formula; space group; case; method; result
U₄B₃C₅; #25; -; r2SCAN+SOC; density of states within about 0.4 eV of the Fermi energy 1.293 states/eV per atom
BaMgAg; I4/mmm; -; HSE03; density of states within about 0.4 eV of the Fermi energy 0.692 states/eV per atom
platinum ditelluride; #164; platinum-site cobalt, 1 in 9; r²SCAN; density of states within about 0.4 eV of the Fermi energy 0.306 states/eV per atom
Ir7Co; Fm-3m; Ni substituting for Co, 1 in 4; HSE; "density of states within about 0.4 eV of the Fermi energy 0.557 states/eV per atom; near-E_F spin polarization -11.55 %; total spin magnetic moment of the cell 12.05 μ_B; highest spin magnetic moment among all atomic sites 2.442 μ_B"
ZrNiGeAs; #129; nickel-site platinum, 1 in 8; LDA; "density of states within about 0.4 eV of the Fermi energy 0.609 states/eV per atom; near-E_F spin polarization -6.08 %; highest spin magnetic moment among all atomic sites 0.199 μ_B"
Rb2TaF2Br4; C2/m; Cl substituting for Br (site 2 of 2), 1 in 16; r2SCAN+SOC; density of states within about 0.4 eV of the Fermi energy 0.297 states/eV per atom
Nb₅Te₄; #87; -; HSEsol; density of states within about 0.4 eV of the Fermi energy 0.437 states/eV per atom
Al₄Pt₃IrY₂; #115; aluminum-site tin (site 1 of 3), 1 in 16; GGA-PBEsol; density of states within about 0.4 eV of the Fermi energy 0.529 states/eV per atom
Cd₄Pt₄La₃; #71; -; r²SCAN; density of states within about 0.4 eV of the Fermi energy 0.522 states/eV per atom
1T'-tantalum ditelluride; #12; -; vdW-DF-cx; density of states within about 0.4 eV of the Fermi energy 0.405 states/eV per atom
InZnAu₁₄; #123; -; r²SCAN; density of states within about 0.4 eV of the Fermi energy 0.304 states/eV per atom
NbWIr6; P-6m2; -; HISS; density of states within about 0.4 eV of the Fermi energy 0.329 states/eV per atom
Mo5Ge3; C2/c; Zn substituting for Ge (next to 10 Mo), 1 in 12; HSE; density of states within about 0.4 eV of the Fermi energy 0.416 states/eV per atom
GaInCo₂Ir₂Hf₂; #115; neutral antisite cobalt on the gallium sublattice, 32-atom cell; r²SCAN; "density of states within about 0.4 eV of the Fermi energy 0.336 states/eV per atom; near-E_F spin polarization 49.91 %; total spin magnetic moment of the cell 10.46 μ_B; highest spin magnetic moment among all atomic sites 2.177 μ_B"
W₂Fe₃V₃Zr₂Hf₂; #160; -; r²SCAN; "density of states within about 0.4 eV of the Fermi energy 0.978 states/eV per atom; near-E_F spin polarization 15.18 %; highest spin magnetic moment among all atomic sites 2.411 μ_B; excess enthalpy over a mechanical mixture of R-3m Zr₄V₃Fe₃W₂ and R-3m Hf₄V₃Fe₃W₂ 0.823 meV per atom"
Bi₂SnBa₂; #127; neutral interstitial hydrogen, 30-atom cell; rev-vdW-DF2; density of states within about 0.4 eV of the Fermi energy 0.459 states/eV per atom
Mg3HfIn4; C2/m; Sn substituting for In, 1 in 16; vdW-DF-cx; density of states within about 0.4 eV of the Fermi energy 0.468 states/eV per atom
Zr₂TiHfSe₂Te₆; #1; -; r2SCAN+D3(BJ); "density of states within about 0.4 eV of the Fermi energy 0.271 states/eV per atom; excess enthalpy over a mechanical mixture of Cm HfZrSeTe₃ and Cm TiZrSeTe₃ 3.329 meV per atom"
MoZrSeTe₃; #156; neutral antisite molybdenum on the zirconium sublattice, 24-atom cell; HSE; density of states within about 0.4 eV of the Fermi energy 0.252 states/eV per atom
AlSc₃O; #221; neutral antisite aluminum on the scandium sublattice, 40-atom cell; GGA-PBEsol; density of states within about 0.4 eV of the Fermi energy 0.646 states/eV per atom
211 MAX phase AlNb₂C; -; carbon-site selenium, 1 in 8; HSE; density of states within about 0.4 eV of the Fermi energy 0.330 states/eV per atom
IrCa₆Sr₂; #225; -; r2SCAN+SOC; density of states within about 0.4 eV of the Fermi energy 0.877 states/eV per atom
MoW₄Nb; #156; -; GGA-PBEsol; density of states within about 0.4 eV of the Fermi energy 0.462 states/eV per atom
Ni₃RuSi₄; #146; silicon-site bismuth (next to 6 Ni, 1 Ru and 6 Si), 1 in 16; HSE; density of states within about 0.4 eV of the Fermi energy 0.231 states/eV per atom
Ti3Ni4; R-3; Zr substituting for Ni (8-fold site), 12.5% Zr; HISS; density of states within about 0.4 eV of the Fermi energy 0.632 states/eV per atom
V2Co3; P21/m; -; r²SCAN; density of states within about 0.4 eV of the Fermi energy 1.128 states/eV per atom
1T-palladium ditelluride; -; palladium-site silicon, 1 in 9; HSE; density of states within about 0.4 eV of the Fermi energy 0.340 states/eV per atom
CuFeCoGe2; Pmma; -; HSE; "density of states within about 0.4 eV of the Fermi energy 0.284 states/eV per atom; shear modulus (VRH average) 105.4 GPa; E_VRH 266.7 GPa; Poisson's ratio from the Hill-averaged bulk and shear moduli 0.265"
AuPd₂; #139; gold-site cadmium, 1 in 9; rev-vdW-DF2; density of states within about 0.4 eV of the Fermi energy 1.169 states/eV per atom
In₄Ag₂Au₃; #156; neutral antisite indium on the gold sublattice (next to 4 Ag and 4 In), 36-atom cell; GGA-PBEsol; density of states within about 0.4 eV of the Fermi energy 0.337 states/eV per atom
MoW₇; #166; -; HSE; density of states within about 0.4 eV of the Fermi energy 0.368 states/eV per atom
Mo₂TaZrS₈; #187; neutral molybdenum vacancy, 36-atom cell; LDA; density of states within about 0.4 eV of the Fermi energy 0.343 states/eV per atom